ordered Cs0.6Li0.4I (Imm2, #44) was studied in r²SCAN, where its theoretical smallest direct gap equals 4.390 eV.
Within LDA, PdRbKH2 (Cmcm, #63) (remark: doubtful: it includes the strain energy of another functional's geometry) is found to have a formation energy of -0.29 eV per atom.